First-principles data

DFT-PBEsol run on Sc₂AsPO₈ (#119), -1.5% biaxial strain in the (001) plane finished: hole effective mass (harmonic mean over directions) = 2.631 m_e, strain energy Es = 4.340 meV/atom, average in-plane normal stress (+ tensile, − compressive) = -4.089 GPa
DFT-PBE run on Ca2SrTi3O9 (Amm2) finished: hole effective mass (harmonic mean over directions) = 1.206 m_e
DFT-r2SCAN run on BaSrHf₂O₆ (#123), +1.5% shear strain between [110] and [001] (remark: doubtful) finished: hole effective mass (harmonic mean over directions) = 1.257 m_e
DFT-PBE run on AgSbS₂ (#160) finished: hole effective mass (harmonic mean over directions) = 0.645 m_e, Voigt–Reuss–Hill shear modulus = 15.40 GPa, polycrystalline Young's modulus (Hill) = 42.32 GPa, single-crystal elastic constant C11 = 74.29 GPa, single-crystal elastic constant C12 = 34.71 GPa
DFT-r2SCAN run on TiSi₃O₈ (#12), on the lattice of GeSi3O8 finished: hole effective mass (harmonic mean over directions) = 1.407 m_e
DFT-PBEsol run on SnZn₂O₃ (#8) (remark: doubtful) finished: hole effective mass (harmonic mean over directions) = 4.364 m_e
DFT-PBEsol run on Ca2H3AsO6 (P-62m) (remark: doubtful: two programs disagree under PBEsol) finished: hole effective mass (harmonic mean over directions) = 0.810 m_e, single-crystal elastic constant C44 = -64.11 GPa
DFT (LDA) run on Ge₂SiN₄ (#11), +3% biaxial strain in the (001) plane, other dimensions held finished: hole effective mass (harmonic mean over directions) = 1.253 m_e, average in-plane normal stress (+ tensile, − compressive) = 13.50 GPa
DFT-PBEsol run on In₂GaAlN₄ (#8), -0.75% uniaxial strain along [100] finished: hole effective mass (harmonic mean over directions) = 0.234 m_e, strain energy Es = 0.689 meV/atom, uniaxial stress (tension positive) = -2.000 GPa
GLLB-SC run on Ba2SrTi3O9 (Cmmm), at 10 GPa (remark: doubtful) finished: hole effective mass (harmonic mean over directions) = 1.820 m_e
DFT (LDA) run on BaSrTi2O6 (Pmm2), +1.6% uniaxial strain along [001] (remark: doubtful) finished: hole effective mass (harmonic mean over directions) = 1.207 m_e
LAK run on BaCaHf₂O₆ (#123), at 3 GPa (remark: doubtful) finished: hole effective mass (harmonic mean over directions) = 1.264 m_e
DFT (LDA) run on SnSi₄C₅ (#119), +3% biaxial strain in the (100) plane (remark: doubtful) finished: hole effective mass (harmonic mean over directions) = 0.547 m_e
DFT-PBEsol run on Hf₃ZrO₈ (#115), at 6 GPa finished: hole effective mass (harmonic mean over directions) = 1.112 m_e
DFT-PBEsol run on GeSi₃O₈ (#81), +1.6% biaxial strain in the (001) plane (remark: doubtful) finished: hole effective mass (harmonic mean over directions) = 4.481 m_e
PW91 run on LaAlO₃ (#156) finished: hole effective mass (harmonic mean over directions) = 1.153 m_e
DFT-PBEsol run on Bi2S3, sheet, +3% uniaxial strain along a shortest lattice vector (remark: doubtful) finished: hole effective mass (harmonic mean over directions) = 0.846 m_e
LAK run on In₄GaP₅ (#44) finished: hole effective mass (harmonic mean over directions) = 0.264 m_e
DFT-PBEsol run on HfZrGe₂O₈ (#82), +1.5% biaxial strain in the (100) plane (remark: doubtful) finished: hole effective mass (harmonic mean over directions) = 1.275 m_e
DFT-PBEsol run on SnC (#156) finished: hole effective mass (harmonic mean over directions) = 0.205 m_e
optB86b-vdW+U run on RbNiP3O9 (R3) (remark: doubtful) finished: hole effective mass (harmonic mean over directions) = 6.957 m_e
DFT-r2SCAN run on Sc2InAl2N5 (I4/mmm), -2% uniaxial strain along [001] finished: hole effective mass (harmonic mean over directions) = 0.398 m_e
DFT-PBE run on KLuS₂ (#166), at 0.5 GPa finished: hole effective mass (harmonic mean over directions) = 0.508 m_e
DFT-PBEsol run on KAs₄O₆I (#191) finished: hole effective mass (harmonic mean over directions) = 0.826 m_e
rSCAN run on Rb2NaSbCl6 (Fm-3m), on the lattice of Rb2CuSbCl6 finished: hole effective mass (harmonic mean over directions) = 1.965 m_e
DFT (LDA) run on InScO₃ (#8) finished: hole effective mass (harmonic mean over directions) = 2.864 m_e
DFT (LDA) run on Mg₂HgS₂Se (#8) finished: hole effective mass (harmonic mean over directions) = 0.422 m_e, Voigt–Reuss–Hill shear modulus = 16.84 GPa, polycrystalline Young's modulus (Hill) = 46.14 GPa, VRH Poisson's ratio = 0.370, longitudinal wave velocity of the polycrystalline aggregate = 4.224 km/s
DFT (LDA) run on GeBi₂Te₄ (#166), +2% biaxial strain in the (0001) plane finished: hole effective mass (harmonic mean over directions) = 0.048 m_e, strain energy Es = 5.871 meV/atom, average in-plane normal stress (+ tensile, − compressive) = 1.471 GPa
DFT-r2SCAN run on γ-GaSe, +2% biaxial strain in the (0001) plane, other dimensions held finished: hole effective mass (harmonic mean over directions) = 0.299 m_e [observed: GaSe (phase not stated): hole mass 0.5 m_e (density-of-states, approximate value, p-type, Hall constant)]
DFT-PBE run on Zn₂SSe (#115), +1% biaxial strain in the (001) plane finished: hole effective mass (harmonic mean over directions) = 0.285 m_e, strain energy Es = 0.911 meV/atom, average in-plane normal stress (+ tensile, − compressive) = 0.789 GPa
GFN1-xTB (tight binding) run on W₄S₅Se₃ (#156), -3% biaxial strain in the (0001) plane (remark: doubtful) finished: hole effective mass (harmonic mean over directions) = 0.931 m_e
DFT-PBEsol run on Mg₂CdZnS₄ (#99) finished: hole effective mass (harmonic mean over directions) = 0.421 m_e